When the dilute limit of Ga doping in TaMoN (P4/nmm) is calculated with r2SCAN (remark: it replaces Ta), the solution enthalpy at the solid solubility limit is 1.83 eV and the ΔV on adding the solute is 0.5 Å³ per solute atom.
When the dilute limit of As doping in Ni3PdSi4 (P21/m) is calculated with r2SCAN (remark: it replaces Si), the solution enthalpy at the solid solubility limit is 0.70 eV and the ΔV on adding the solute is 3.8 Å³ per solute atom.
When a dilute Pt solute in α-Ta2C (P-3m1) is calculated with r2SCAN (remark: it replaces Ta), the solution enthalpy at the solid solubility limit is 2.59 eV and the ΔV on adding the solute is -1.8 Å³ per solute atom.
When the dilute limit of Ga doping in CaBe2Ge2-type SrPd2Sb2 is calculated with r2SCAN (remark: it replaces Sb), the solution enthalpy at the solid solubility limit is 0.23 eV and the ΔV on adding the solute is -9.8 Å³ per solute atom.
We ran r2SCAN on the dilute limit of In doping in TaFe2 (P63/mmc) (remark: it replaces Ta) and found that its solution enthalpy at the solid solubility limit is 0.21 eV and its ΔV on adding the solute is 0.8 Å³ per solute atom.
We ran r2SCAN on the dilute limit of As doping in La3In4Ge (I4/mcm) (remark: it replaces Ge) and found that its solution enthalpy at the solid solubility limit is 0.20 eV and its ΔV on adding the solute is -0.7 Å³ per solute atom.
When the dilute limit of Co doping in TiB (Pnma) is calculated with r2SCAN (remark: it replaces B), the solution enthalpy at the solid solubility limit is 1.86 eV and the ΔV on adding the solute is 7.1 Å³ per solute atom.
When the dilute limit of Ga doping in Mn6Ge2B (P-62m) is calculated with r2SCAN (remark: it replaces Ge), the solution enthalpy at the solid solubility limit is 0.27 eV, the ΔV on adding the solute is 2.0 Å³ per solute atom and the magnetic moment of the solute atom is -0.2 Bohr magnetons.
We ran r2SCAN on the dilute limit of Ba doping in L12 Mn3Ge (remark: it replaces Mn) and found that its solution enthalpy at the solid solubility limit is 5.76 eV and its ΔV on adding the solute is 37.8 Å³ per solute atom.
When a dilute oxygen atom occupying a boron lattice site in α-WB (I41/amd) is calculated with r2SCAN, the solution enthalpy at the solid solubility limit is 4.05 eV and the ΔV on adding the solute is 3.1 Å³ per solute atom.
When the dilute limit of Al doping in Nb3Cr3N (Fd-3m) is calculated with r2SCAN (remark: it replaces Cr), the solution enthalpy at the solid solubility limit is -0.05 eV and the ΔV on adding the solute is -0.2 Å³ per solute atom.
We ran r2SCAN on the dilute limit of Ga doping in CrB-type YGe (remark: it replaces Ge) and found that its solution enthalpy at the solid solubility limit is 0.01 eV and its ΔV on adding the solute is 1.8 Å³ per solute atom.
When the dilute limit of Al doping in Ta5N6 (P63/mcm) is calculated with r2SCAN (remark: it replaces Ta), the solution enthalpy at the solid solubility limit is -0.26 eV and the ΔV on adding the solute is -3.9 Å³ per solute atom.
When the dilute limit of W doping in ZrSnTe (P4/nmm) is calculated with r2SCAN (remark: it replaces Sn), the solution enthalpy at the solid solubility limit is 2.44 eV and the ΔV on adding the solute is -6.7 Å³ per solute atom.
We ran r2SCAN on a dilute Al solute in CrB-type VB (Cmcm) (remark: it replaces V) and found that its solution enthalpy at the solid solubility limit is 0.88 eV and its ΔV on adding the solute is 0.9 Å³ per solute atom.
We ran r2SCAN on a dilute Ge solute in CaIrO3 (Cmcm) (remark: it replaces Ir) and found that its solution enthalpy at the solid solubility limit is 0.79 eV and its ΔV on adding the solute is -3.9 Å³ per solute atom.
We ran r2SCAN on the dilute limit of Ge doping in Mg5Pd2 (P63/mmc) (remark: it replaces Pd) and found that its solution enthalpy at the solid solubility limit is 0.08 eV and its ΔV on adding the solute is 4.2 Å³ per solute atom.
We ran r2SCAN on the dilute limit of Mg doping in L10 FePt (remark: it replaces Fe) and found that its solution enthalpy at the solid solubility limit is 0.28 eV and its ΔV on adding the solute is 3.1 Å³ per solute atom.
When the dilute limit of Mg doping in CsCl-type RuAl is calculated with r2SCAN (remark: it replaces Ru), the solution enthalpy at the solid solubility limit is 0.62 eV and the ΔV on adding the solute is 5.6 Å³ per solute atom.
We ran r2SCAN on the dilute limit of Zr doping in η-AuSn4 (Ccce) (remark: it replaces Sn) and found that its solution enthalpy at the solid solubility limit is 0.84 eV and its ΔV on adding the solute is -5.4 Å³ per solute atom.
We ran r2SCAN on a dilute boron atom occupying a silicon lattice site in ZrPtSi (Pnma) and found that its solution enthalpy at the solid solubility limit is 1.09 eV and its ΔV on adding the solute is -6.6 Å³ per solute atom.
We ran r2SCAN on the dilute limit of In doping in tetragonal YSi2 (remark: it replaces Si) and found that its solution enthalpy at the solid solubility limit is 0.63 eV, its ΔV on adding the solute is 12.0 Å³ per solute atom and its maximum binding energy between the solute and a neighbouring vacancy is 0.52 eV.
We ran r2SCAN on a dilute P solute in ε-FeSi (P213) (remark: it replaces Si) and found that its solution enthalpy at the solid solubility limit is 0.43 eV and its ΔV on adding the solute is -1.0 Å³ per solute atom.
When the dilute limit of Si doping in TiVN2 (P4/mmm) is calculated with r2SCAN (remark: it replaces V), the solution enthalpy at the solid solubility limit is 1.69 eV and the ΔV on adding the solute is -1.8 Å³ per solute atom.
We ran r2SCAN on the dilute limit of Pd doping in Sr2RhO4 (I4/mmm) (remark: it replaces Rh) and found that its solution enthalpy at the solid solubility limit is 0.50 eV and its ΔV on adding the solute is 2.1 Å³ per solute atom.
When the dilute limit of Fe doping in Y4C5 (Pbam) is calculated with r2SCAN (remark: it replaces C), the solution enthalpy at the solid solubility limit is 2.51 eV, the ΔV on adding the solute is 7.2 Å³ per solute atom and the magnetic moment of the solute atom is 1.3 Bohr magnetons.
We ran r2SCAN on a dilute Pd solute in YMgAg (P-62m) (remark: it replaces Ag) and found that its solution enthalpy at the solid solubility limit is 0.00 eV and its ΔV on adding the solute is -5.7 Å³ per solute atom.
When a dilute P solute in Ni2GeSi (P21/m) is calculated with r2SCAN (remark: it replaces Si), the solution enthalpy at the solid solubility limit is 0.06 eV and the ΔV on adding the solute is 0.1 Å³ per solute atom.
When a dilute oxygen atom occupying a carbon lattice site in MAX-phase V2GaC is calculated with r2SCAN, the solution enthalpy at the solid solubility limit is 0.97 eV and the ΔV on adding the solute is -0.9 Å³ per solute atom.
We ran r2SCAN on a dilute boron atom occupying a germanium lattice site in DyTiGe (P4/nmm) and found that its solution enthalpy at the solid solubility limit is 1.49 eV and its ΔV on adding the solute is -7.8 Å³ per solute atom.
When the dilute limit of P doping in HfMn6Ge6 (P6/mmm) is calculated with r2SCAN (remark: it replaces Ge), the solution enthalpy at the solid solubility limit is 0.66 eV and the ΔV on adding the solute is -3.6 Å³ per solute atom.
When the dilute limit of Ir doping in Ce2PtIn8 (P4/mmm) is calculated with r2SCAN (remark: it replaces Pt), the solution enthalpy at the solid solubility limit is -0.07 eV and the ΔV on adding the solute is -2.3 Å³ per solute atom.